Computed values

RhLiCu₄ (F4̄3m, No. 216) | optB86b-vdW | cell volume per atom: 12.7 Å³/atom
HfCu4Ga (F-43m) | HSE06 hybrid DFT | cell volume per atom: 13.9 Å³/atom